Calculated properties

We ran DFT-r2SCAN on monoclinic holmium oxysulfate (Ho2O2(SO4)) (space group C2/c) and found that its first moment of the normalized holmium partial phonon density of states is 136 cm⁻¹, its first moment of the normalized sulfur partial phonon density of states is 701 cm⁻¹ and its first moment of the normalized oxygen partial phonon density of states is 498 cm⁻¹.

We ran DFT-r2SCAN on pyrite-type platinum diarsenide and found that its first moment of the normalized platinum partial phonon density of states is 145 cm⁻¹ and its first moment of the normalized arsenic partial phonon density of states is 217 cm⁻¹.